Within DFT-r2SCAN, the Co_Ni defect in B20 NiSi (with 6.25% cobalt) is found to have a lattice parameter a of 4.456 Å, an average distance from the dopant site to its 7 nearest neighbors of 2.360 Å and a lattice volume change on a per-atom basis of -0.577 %.
Within r²SCAN+D3(BJ), the Lu_Hf defect (next to 4 S, 1 Se and 1 Te) in Hf5S6Se2Te2 (space group No. 8) (1 of 10 replaced) is found to have a lattice parameter a of 22.95 Å, a b of 3.681 Å, a length of lattice vector c of 9.291 Å, an average distance from the dopant site to its 6 nearest neighbors of 2.724 Å and a lattice volume change on a per-atom basis of 0.764 %.
Within DFT-PBEsol, the Sn_Ga defect (4-fold site) in Ca2AgGa3Ge4 (space group No. 21) (1 of 9 replaced) (remark: doubtful: the k-mesh, or the interpolation on it, may be too coarse) is found to have a lattice parameter a of 6.307 Å, a b of 6.606 Å and a length of lattice vector c of 9.991 Å.
Within DFT-r2SCAN, the N_Ge defect (site 1 of 3) in Sn5Ge3Si4 (space group No. 156) (1 of 9 replaced) is found to have a lattice parameter a of 4.139 Å, a length of lattice vector c of 20.77 Å, an average distance from the dopant site to its 4 nearest neighbors of 2.189 Å and a lattice volume change on a per-atom basis of -3.335 %.
SbAgSe2 (space group No. 166) was studied in DFT-r2SCAN, where its lattice parameter a equals 4.099 Å, its length of lattice vector c equals 19.67 Å, its density equals 6.746 g/cm³, its mean nearest-neighbour distance equals 2.869 Å and its mean Sb–neighbor distance (6 nearest neighbors) equals 2.898 Å. Experimentally, it has a density of 6.6 g/cm³ (rhombohedral).
Within DFT-r2SCAN, Bi substituting for Ge in ZrGeO4 (space group C2/c) (1 in 4) is found to have a lattice parameter a of 7.100 Å, a b of 10.64 Å, a length of lattice vector c of 5.019 Å, an average distance from the dopant site to its 4 nearest neighbors of 2.097 Å and a lattice volume change on a per-atom basis of 5.612 %.
Within DFT-r2SCAN, the As_P defect (site 5 of 5) in In4Al2P5Sb (space group No. 1) (1 of 10 replaced) is found to have a lattice parameter a of 4.167 Å, a b of 7.211 Å, a length of lattice vector c of 10.98 Å, an average distance from the dopant site to its 4 nearest neighbors of 2.580 Å and a lattice volume change on a per-atom basis of 0.878 %.
The P_Se defect (next to 2 Sc and 1 Ti) in Sc3In3TiSe8 (space group No. 166) (with 3.12% phosphorus) was studied in DFT-r2SCAN, where its lattice parameter a equals 7.696 Å, its length of lattice vector c equals 22.57 Å, its average distance from the dopant site to its 3 nearest neighbors equals 2.590 Å and its lattice volume change on a per-atom basis equals -0.740 %.